Computed values

According to MACE-MPA-0+D3(BJ) (machine-learned potential), Cs5SeCl3 (P-62m) has a cell volume per atom of 55 Å^3/atom.
According to PBE+D3(BJ), WSSe (P-3m1) (under uniaxial strain of +2.4% in the [1-100] direction) has a cell volume per atom of 19 Å^3/atom.
According to rVV10, MgGe2PbO5 (P3m1) has a volumetric mass density of 5.580 g/cm3, a ⟨dNN⟩ of 2.121 Å, a lattice constant a of 3.359 Å, a unit cell dimension c of 13.91 Å and a ⟨dNN⟩ (Pb site, 6-fold coordination) of 2.259 Å.
At the BLYP level, Pd2CoNi (P3m1) shows a density of electronic states g(E) within roughly 0.2 eV on either side of the Fermi level of 1.214 states/eV per atom, a Fermi-surface average of vF of 2.808 10⁵ m/s, a degree of spin polarisation around EF of -69.47 % and a maximum spin magnetic moment on a single atom of 1.866 μB.
According to MACE-MPA-0 (machine-learned potential), K3SbTe4 (I-43m) has a cell volume per atom of 42 Å^3/atom.
According to MACE-MPA-0 (machine-learned potential), nickel disilicide (I4/mcm) (+0.8% isotropic strain within the (001) plane) has an E(ε) − E(0) of 1.918 meV atom⁻¹ and an average in-plane stress (tensile positive) of 3.022 GPa.
At the MACE-MPA-0 (machine-learned potential) level, CaCdZn10 (P6/mmm) shows a K0 of 54 GPa.
At the PBE0 level, Ca3PbS (Pm-3m) (pressurized to 1 GPa) shows a theoretical smallest valence-to-conduction band gap at the same k-point of 1.036 eV.
According to GFN1-xTB (tight binding), AlB5N3P3 (P-6m2) (remark: doubtful: it relaxed to a cell whose proportions differ from the given one's by over 8%) has a min. optical phonon freq. at Γ (imag. as negative) of -360.8 cm^-1.
According to GGA-PBE, HfTa2ZrSi4 (Pmm2) (+2% isotropic strain within the (001) plane) (remark: doubtful) has an E(ε) − E(0) of 8.836 meV atom⁻¹.
According to SevenNet-0+D3(BJ) (machine-learned potential), Ti2N2O (Cmc21) has a cell volume per atom of 15 Å^3/atom.
At the PET-MAD-S 1.6 (machine-learned potential) level, CsCl-type AgLa (Pm-3m) (-1% biaxial strain in the (001) plane) shows an E(ε) − E(0) of 0.465 meV atom⁻¹ and an average in-plane stress (tensile positive) of -0.231 GPa.